Computed values

- MgLaPdSi2 [I-4m2]: MACE-MPA-0 (machine-learned potential) G_VRH 55.40 GPa, Young's modulus (Voigt–Reuss–Hill average) 139.1 GPa, single-crystal elastic constant C11 154.1 GPa, single-crystal elastic constant C12 50.42 GPa, single-crystal elastic constant C13 70.71 GPa, single-crystal elastic constant C33 164.8 GPa
- AlBr2I [P6_3/mmc]: PET-OMat-S (machine-learned potential) formation energy per atom -0.52 eV atom⁻¹
- Si2ZrTiO8 [Imm2]: r2SCAN computed minimum direct band gap 2.314 eV
- cubic perovskite CsHgF3: r2SCAN unit-cell edge length a 4.597 Å, theoretical density 6.674 g/cm^3, average nearest-neighbor distance 2.489 Å, shortest Cs nearest-neighbour distance 3.251 Å, longest Cs–X distance (X = first-shell neighbor) 3.251 Å; vs experiment: a = 4.57 Å (cubic perovskite)
- RbMgN3O6 [R3]: HSE06+BSE ground-state direct-exciton binding energy 3.721 eV, photon energy of the first optically allowed exciton resonance 3.393 eV
- Ti2RhNi [P4/mmm]: PBEsol (remark: without LO-TO splitting) highest phonon wavenumber at q = 0 (without LO–TO splitting) 304 cm⁻¹
- LaSc2Zn [P4/mmm]: AM05 (remark: without LO-TO splitting) highest phonon wavenumber at q = 0 (without LO–TO splitting) 186 cm⁻¹
- vacancy-ordered double perovskite Rb2PtBr6 [Fm-3m]: HSE06@PBE computed E_g 2.14 eV